Q: What does r2SCAN give for Nb₄CuSi in P4/mcc?
A: The relative spread of the superconducting gap Δk across the Fermi surface in r2SCAN is 44 %, the intrinsic coherence length ξ0 is 56 nm, the defect-free London length λL with the r2SCAN functional is 79 nm, the twice the first moment of the Eliashberg function α²F(ω) in r2SCAN is 246 meV² and the α²F-weighted log-average phonon energy from r2SCAN is 16.6 meV.

Task: estimate the r2SCAN result for Hf₃Ge₂ in P4/mbm.
Answer: relative spread of the superconducting gap Δk across the Fermi surface in r2SCAN 93 %, intrinsic coherence length ξ0 402 nm, defect-free London length λL with the r2SCAN functional 70 nm, twice the first moment of the Eliashberg function α²F(ω) in r2SCAN 145 meV² and α²F-weighted log-average phonon energy from r2SCAN 14.3 meV

Task: estimate the r2SCAN result for Li₂PdBi in F4̄3m.
Answer: relative spread of the superconducting gap Δk across the Fermi surface in r2SCAN 22 %, coherence length ξ of the defect-free superconductor calculated with the r2SCAN functional 742 nm, defect-free London length λL with the r2SCAN functional 42 nm, twice the first moment of the Eliashberg function α²F(ω) in r2SCAN 135 meV² and α²F-weighted log-average phonon energy from r2SCAN 8.0 meV

Task: estimate the r2SCAN result for TbSc₄S₅ in C2/m.
Answer: relative spread of the superconducting gap Δk across the Fermi surface in r2SCAN 51 %, coherence length ξ of the defect-free superconductor calculated with the r2SCAN functional 67 nm, defect-free London length λL with the r2SCAN functional 48 nm, twice the first moment of the Eliashberg function α²F(ω) in r2SCAN 293 meV² and α²F-weighted log-average phonon energy from r2SCAN 15.2 meV